Ga3Al5O12 (space group R3c) | r²SCAN | cell volume per atom: 8.9 Å3/atom
(0001)-oriented V6MoSe14 surface (space group #176) | r²SCAN+D4 | surface energy γ: 0.15 J/m^2
(01-12)-oriented BeWO4 surface (space group #152) | r²SCAN | surface energy γ: 0.57 J/m^2
Ac2CoSi (space group R3m) | optB86b-vdW | formation enthalpy: -0.39 eV/atom
K3Gd3O5NH (space group Cmc21) | r²SCAN | bulk modulus K: 80 GPa
Ca3Zn4 (space group Immm), (001) surface | RPBE | E_ads(N) from RPBE: -0.30 eV
CuSi2O5 (space group #10) | r²SCAN+U+rVV10 | exfoliation energy (E_exf): 30.6 meV Å⁻² | E_exf (no vdW term): 14.3 meV Å⁻²
Hg2CdTeSeS (space group #9) | r²SCAN | volumetric mass density: 6.97 g cm⁻³ | energy above the convex hull of competing phases: 47 meV per atom | cohesive energy of the solid: 2.00 eV/atom | N(EF): 0.00 per eV per atom
HgS (space group #223) | r²SCAN | net spin moment: 0.00 μB/atom
Cd3ZnO4 (space group Pmn21) | r²SCAN | cell volume per atom: 12.8 Å3/atom
CsAg2VSeS3 (space group #1) | r²SCAN+rVV10 | modulus of rigidity: 11 GPa | E: 29 GPa
LiMg4CoF12 (space group P21/m) | r²SCAN | net spin moment: 0.00 μB/atom